DFT results

A (110)-oriented surface of alpha-Sn (7.1 Å film with H-terminated surfaces) was studied in r²SCAN, where its surface formation energy with respect to the bulk and H2 molecules equals 0.489 J m⁻².
Within rev-vdW-DF2, a (110)-oriented surface of Si2 Sn1 (Imma) (3.9 Å film with H-terminated surfaces) (remark: doubtful: it includes the strain energy of another functional's geometry) is found to have a surface formation energy with respect to the bulk and H2 molecules of 0.256 J m⁻².
Within PBE, the (110) surface of 3C-SiC (F-43m) (15.4 Å film, hydrogen-capped) (remark: doubtful: it includes the strain energy of another functional's geometry) is found to have a surface formation energy with respect to the bulk and H2 molecules of -0.064 J m⁻².
A (100)-oriented surface of Ge2 Si1 (Pmn21) (5.9 Å film with H-terminated surfaces) was studied in LDA, where its surface formation energy with respect to the bulk and H2 molecules equals 0.226 J m⁻².
A (001)-oriented surface of Ge1 Si3 (P2/m) (6.7 Å film with H-terminated surfaces) was studied in revPBE (remark: doubtful), where its surface formation energy with respect to the bulk and H2 molecules equals 0.228 J m⁻².
The (110) surface of diamond-cubic Ge (Fd-3m) (18.3 Å film, hydrogen-capped) was studied in PBE, where its surface formation energy with respect to the bulk and H2 molecules equals 0.332 J m⁻².
Within PBE, a (100)-oriented surface of Ge3 Sn1 (Pmn21) (8.4 Å film with H-terminated surfaces) is found to have a surface formation energy with respect to the bulk and H2 molecules of 0.360 J m⁻².
Within PBE, a (111)-oriented surface of cubic diamond (C) (16.5 Å film with H-terminated surfaces) is found to have a surface formation energy with respect to the bulk and H2 molecules of -0.969 J m⁻².
A (100)-oriented surface of Ge1 Si5 (I-4m2) (7.7 Å film with H-terminated surfaces) was studied in r²SCAN (remark: doubtful: it includes the strain energy of another functional's geometry), where its surface formation energy with respect to the bulk and H2 molecules equals 0.185 J m⁻².
A (110)-oriented surface of diamond cubic Si (15.5 Å film with H-terminated surfaces) was studied in PBEsol (remark: doubtful: it includes the strain energy of another functional's geometry), where its surface formation energy with respect to the bulk and H2 molecules equals 0.186 J m⁻².
Within SevenNet-0 (machine-learned potential), a (010)-oriented surface of Ge1 Sn1 (Imm2) (6.6 Å film with H-terminated surfaces) is found to have a surface formation energy with respect to the bulk and H2 molecules of 0.179 J m⁻².
Within PET-MAD-S 1.6 (machine-learned potential), the (010) surface of SiSn (Cm) (4.2 Å film, hydrogen-capped) is found to have a surface formation energy with respect to the bulk and H2 molecules of 0.358 J m⁻².
The (100) surface of Si3GeSn2 (Imm2) (8.3 Å film, hydrogen-capped) was studied in MACE-MPA-0 (machine-learned potential), where its surface formation energy with respect to the bulk and H2 molecules equals 0.193 J m⁻².
Within LDA, a (001)-oriented surface of Ge1 Si1 (C2/c) (11.1 Å film with H-terminated surfaces) (remark: doubtful: it includes the strain energy of another functional's geometry) is found to have a surface formation energy with respect to the bulk and H2 molecules of 0.133 J m⁻².
Within r²SCAN, the (100) surface of SnSiGe2 (Pmn21) (10.3 Å film, hydrogen-capped) is found to have a surface formation energy with respect to the bulk and H2 molecules of 0.275 J m⁻².
A (100)-oriented surface of Ge3 Si2 Sn1 (I-4m2) (4.0 Å film with H-terminated surfaces) was studied in optB86b-vdW (remark: doubtful: it includes the strain energy of another functional's geometry), where its surface formation energy with respect to the bulk and H2 molecules equals 0.437 J m⁻².
A (010)-oriented surface of Ge5 Si1 (Imm2) (12.1 Å film with H-terminated surfaces) was studied in PW91 (remark: doubtful: it includes the strain energy of another functional's geometry), where its surface formation energy with respect to the bulk and H2 molecules equals 0.361 J m⁻².
A (010)-oriented surface of Si5 Sn1 (Imm2) (11.9 Å film with H-terminated surfaces) was studied in PW91 (remark: doubtful: it includes the strain energy of another functional's geometry), where its surface formation energy with respect to the bulk and H2 molecules equals 0.124 J m⁻².
The (001) surface of GeSi2 (C2/c) (6.5 Å film, hydrogen-capped) was studied in PET-OMat-S (machine-learned potential), where its surface formation energy with respect to the bulk and H2 molecules equals 0.100 J m⁻².
Within PET-OMat-S (machine-learned potential), a (11-20)-oriented surface of Ge1 Si2 Sn1 (R3m) (6.2 Å film with H-terminated surfaces) is found to have a surface formation energy with respect to the bulk and H2 molecules of 0.064 J m⁻².
Within PBEsol, a (110)-oriented surface of Ge7 Si1 (C2/m) (13.0 Å film with H-terminated surfaces) is found to have a surface formation energy with respect to the bulk and H2 molecules of 0.261 J m⁻².
The (11-20) surface of Sn2GeSi (P3m1) (4.3 Å film, hydrogen-capped) was studied in PBE, where its surface formation energy with respect to the bulk and H2 molecules equals 0.194 J m⁻².
A (100)-oriented surface of Ge1 Si1 Sn1 (Imm2) (4.1 Å film with H-terminated surfaces) was studied in PBEsol, where its surface formation energy with respect to the bulk and H2 molecules equals 0.260 J m⁻².
The (11-20) surface of SnGe4Si (P3m1) (6.1 Å film, hydrogen-capped) was studied in PBE, where its surface formation energy with respect to the bulk and H2 molecules equals 0.284 J m⁻².